Calculated properties

With rev-vdW-DF2 on r²SCAN+rVV10 geometries, we obtain for one Ar atom in amorphous HfO2 (at one cell's lowest site, centred 2.34 Å from the nearest atom of the undisturbed glass, closest contact Ar to O 2.57 Å) (remark: not checked against measurements; a learned potential made the glass; bonds of the glass change) an insertion energy (from the gas phase, negative when bound) of 1.75 eV. Calculations on an extra Bi atom in amorphous Si3N4 (charge 0, mean over cells' lowest sites) with PBEsol on r²SCAN geometries (remark: not checked against measurements; a learned potential made the glass; the guest binds to a flaw of the glass in some cells; charge or spin leaves the guest in some cells; this method may prefer other sites) yield an insertion energy relative to bulk Bi of 3.46 eV and a solution energy with a gas-phase Bi atom as reference of 0.56 eV. Calculations on Co on C's site in Mo2C [Pbcn] with r2SCAN (remark: not checked against measurements) yield a defect formation energy of dissolved Co, carbon chemical potential from diamond, Co from its bulk of 4.05 eV. With r2SCAN, we obtain for the bound vacancy–hydrogen pair in Ta [Im-3m] (H next to 5 Ta, including the vacancy's formation, H taken from H2 gas) (remark: not checked against measurements) a solution energy without ZPE correction of 2.30 eV and a solution energy E_sol including zero-point energy of 2.31 eV. Calculations on the point defect Ru_N in NW [Pm-3m] (rich limits set by the pure elements or spontaneous vacancies, ignoring other compounds) with r2SCAN (remark: not checked against measurements) yield a solution energy of Ru under W-rich conditions, relative to bulk Ru of 1.79 eV and a solution energy of Ru under N-rich conditions, relative to bulk Ru of 2.75 eV. Calculations on Li dissolved interstitially in amorphous silicon nitride SiN:H with 20% H (charge +1, Fermi level at mid-gap, mean over cells' lowest sites) with HSE06 on r²SCAN geometries (remark: not checked against measurements; the glass is a bond-switching model; the glass settled further in some cells) yield a solution energy with a gas-phase Li atom as reference of -2.86 eV. With PBEsol on r²SCAN geometries, we obtain for the point defect Mg_Ta in Si2Ta [P6222] (rich limits set by the pure elements or spontaneous vacancies, ignoring other compounds) (remark: not checked against measurements) a solution energy of Mg under Ta-rich conditions, relative to bulk Mg of 2.64 eV and a solution energy of Mg under Si-rich conditions, relative to bulk Mg of 0.89 eV. Calculations on the point defect Si_Al in AlRu [Pm-3m] (rich limits set by the pure elements or spontaneous vacancies, ignoring other compounds) with RPBE on r²SCAN geometries (remark: not checked against measurements) yield a solution energy of Si under Ru-rich conditions, relative to bulk Si of -1.63 eV and a solution energy of Si under Al-rich conditions, relative to bulk Si of -0.36 eV. Calculations on the point defect N_i in Mo [Im-3m] (most stable site, N next to 6 Mo, N taken from N2 gas) with r2SCAN (remark: this method missed its lab check on heats of solution) yield a solution energy without ZPE correction of 0.58 eV and a solution energy E_sol including zero-point energy of 0.60 eV. With PBEsol on r²SCAN geometries, we obtain for an extra Al atom in amorphous sp²-bonded BN (charge +3, Fermi level at mid-gap, mean over cells' lowest sites) (remark: not checked against measurements; the glass is a bond-switching model; the glass settled further in some cells) an insertion energy relative to bulk Al of 0.40 eV and a solution energy with a gas-phase Al atom as reference of -3.41 eV. Calculations on one N2 molecule in amorphous Si2N2O (at one cell's lowest site, centred 2.48 Å from the nearest atom of the undisturbed glass, closest contact N to O 2.48 Å) with rev-vdW-DF2 on r²SCAN+rVV10 geometries (remark: not checked against measurements; a learned potential made the glass; for the intact gas, which may also react with the glass) yield an insertion energy (from the gas phase, negative when bound) of 0.70 eV. Calculations on the point defect Hf_Ti in Si2Ti [Fddd] with RPBE on r²SCAN geometries (remark: not checked against measurements) yield a defect formation energy of dissolved Hf, chemical potentials fixed by bulk Hf and bulk Ti of 0.35 eV. With r²SCAN+rVV10, we obtain for one Ne atom in amorphous Nb2O5 network (at one cell's lowest site, centred 2.77 Å from the nearest atom of the undisturbed glass, closest contact Ne to O 2.82 Å) (remark: not checked against measurements; a learned potential made the glass) an insertion energy (from the gas phase, negative when bound) of -0.17 eV and a vibrational zero-point contribution to the solution energy E_sol of 0.02 eV. With rev-vdW-DF2 on r²SCAN+rVV10 geometries, we obtain for one CO molecule in OSG (SiCOH) with one methyl group per three Si atoms (modeled as Si30C10O55H30) (at one cell's lowest site, centred 3.03 Å from the nearest atom of the undisturbed glass, closest contact C to H 2.91 Å) (remark: not checked against measurements; the glass is a bond-switching model) an insertion energy (from the gas phase, negative when bound) of -0.22 eV. With optB86b-vdW on r²SCAN geometries, we obtain for the point defect Ga_Al in AlNi [Pm-3m] (rich limits set by the pure elements or spontaneous vacancies, ignoring other compounds) (remark: not checked against measurements) a solution energy of Ga under Ni-rich conditions, relative to bulk Ga of -0.73 eV and a solution energy of Ga under Al-rich conditions, relative to bulk Ga of 0.34 eV. Calculations on Co on C's site in Ti2CN [I41/amd] (an ordered alloy) with PBEsol on r²SCAN geometries (remark: not checked against measurements) yield a defect formation energy of dissolved Co, carbon chemical potential from diamond, Co from its bulk of 3.92 eV.